DFT results

Q: What does r2SCAN+D3(BJ) give for InGaS<sub>3</sub> (space group Cmc2<sub>1</sub>, #36) (+2.4% biaxial strain in the (010) plane)?
A: The electron band mass is 0.22 m_0.

Q: What does PBEsol give for Au<sub>8</sub>SiGe<sub>3</sub>S<sub>12</sub> (space group P1, #1)?
A: The electron band mass is 1.12 m_0.

Q: What does r2SCAN give for CdHfN<sub>2</sub> (space group I4<sub>1</sub>/amd, #141) (on the lattice of ZnHfN2)?
A: The electron band mass is 0.51 m_0.

Task: estimate the r2SCAN+D3(BJ) result for C<sub>16</sub>H<sub>4</sub>F<sub>10</sub>N<sub>4</sub> (space group P-1, #2) (remark: doubtful).
Answer: electron band mass 3.40 m_0

Task: estimate the r2SCAN-L result for C<sub>8</sub>H<sub>6</sub>N<sub>2</sub>O<sub>2</sub>S<sub>4</sub> (space group P-1, #2) (at 1.5 GPa).
Answer: electron band mass 0.92 m_0

Task: estimate the r2SCAN+D3(BJ) result for C<sub>4</sub>Br<sub>4</sub>S<sub>3</sub> (space group P-1, #2) (+1.5% biaxial strain in the (010) plane).
Answer: electron band mass 1.59 m_0

Task: estimate the HSE06+D3 result for CS<sub>14</sub> (space group R-3m, #166) (+3% biaxial strain in the (0001) plane).
Answer: electron band mass 0.71 m_0

Task: estimate the rVV10 result for C<sub>4</sub>H<sub>6</sub>N<sub>4</sub>O<sub>3</sub>S<sub>2</sub> (space group P-1, #2) (at 6 GPa).
Answer: electron band mass 2.28 m_0

Q: What does PBEsol give for GaBP<sub>2</sub> (space group R3m, #160) (remark: doubtful: the gap is so narrow that the bands may be inverted)?
A: The electron band mass is 0.36 m_0.

Q: What does PBEsol give for KAgC2 (space group P42/mmc)?
A: The electron band mass is 0.34 m_0.

Task: estimate the r2SCAN result for Li<sub>2</sub>SrGeSe<sub>4</sub> (space group I-42m, #121).
Answer: electron band mass 0.39 m_0

Q: What does r2SCAN give for YTaO<sub>4</sub> (space group P-4m2, #115) (at 7.5 GPa) (remark: doubtful)?
A: The electron band mass is 0.91 m_0.

Q: What does r2SCAN+rVV10 give for Pb<sub>5</sub>Se<sub>2</sub>I<sub>6</sub> (space group C2/m, #12)?
A: The electron band mass is 0.45 m_0.

Q: What does HSE06 give for CuGa3As2Se2 (space group P-4m2)?
A: The electron band mass is 0.08 m_0.

Q: What does GLLB-SC give for ZrSnS<sub>2</sub>Se<sub>2</sub> (space group P3m1, #156)?
A: The electron band mass is 0.46 m_0.

Task: estimate the AK13 result for Al<sub>4</sub>B<sub>3</sub>P<sub>3</sub>As<sub>4</sub> (space group R3m, #160).
Answer: electron band mass 0.23 m_0

Q: What does GAM give for δ-GaSe (space group P6<sub>3</sub>mc, #186)?
A: The electron band mass is 0.13 m_0.
When GaSe (phase not stated) is measured, the electron mass is 0.17 m_e (in the basal plane, direct-gap conduction band minimum).

Task: estimate the HSE06 result for CdHfO<sub>3</sub> (space group R-3, #148) (on the lattice of CaHfO3).
Answer: electron band mass 0.43 m_0

Q: What does GLLB-SC give for Si2C3 (space group C2/m)?
A: The electron band mass is 0.59 m_0.

Q: What does r2SCAN give for RbBiSTe (space group R3m, #160)?
A: The electron band mass is 0.19 m_0.

Task: estimate the HSE06+D3 result for SO<sub>2</sub> (space group Aea2, #41) (at 3 GPa).
Answer: electron band mass 1.85 m_0

Q: What does r2SCAN give for Na<sub>2</sub>PbSiSe<sub>4</sub> (space group I-42m, #121)?
A: The electron band mass is 0.58 m_0.

Task: estimate the r2SCAN+D3(BJ) result for In<sub>2</sub>Se<sub>5</sub> (space group Cc, #9) (-2% uniaxial strain along [100]).
Answer: electron band mass 0.33 m_0

Q: What does r2SCAN+rVV10 give for FeGe<sub>2</sub>C<sub>6</sub>P<sub>6</sub> (space group P-31m, #162) (remark: doubtful)?
A: The electron band mass is 0.41 m_0.

Q: What does PBEsol give for delafossite ScCuO<sub>2</sub> (space group R-3m, #166) (+3% biaxial strain in the (11-20) plane) (remark: doubtful)?
A: The electron band mass is 0.71 m_0.

Q: What does r2SCAN give for LaCu<sub>2</sub>BiO<sub>2</sub>Te<sub>2</sub> (space group Cmm2, #35) (Cmm2 order)?
A: The electron band mass is 0.33 m_0.

Q: What does r2SCAN give for Ba<sub>2</sub>SrZr<sub>2</sub>PbO<sub>9</sub> (space group P-3m1, #164)?
A: The electron band mass is 0.65 m_0.

Q: What does r2SCAN+rVV10 give for Mo<sub>2</sub>VReTe<sub>8</sub> (space group Imm2, #44)?
A: The electron band mass is 1.00 m_0.

Task: estimate the LDA result for CH<sub>7</sub>F<sub>5</sub>N<sub>6</sub>O<sub>2</sub>S (space group P-1, #2) (at 3 GPa) (remark: doubtful).
Answer: electron band mass 8.97 m_0

Q: What does PBEsol give for β-BeO (-1% uniaxial strain along [100])?
A: The electron band mass is 0.58 m_0.

Task: estimate the r2SCAN+D3(BJ) result for SnH<sub>2</sub>F<sub>2</sub> (space group C2/c, #15) (at 2 GPa) (remark: doubtful).
Answer: electron band mass 0.82 m_0

Q: What does r2SCAN give for SrCaHf2O6 (space group Pmn21)?
A: The electron band mass is 0.78 m_0.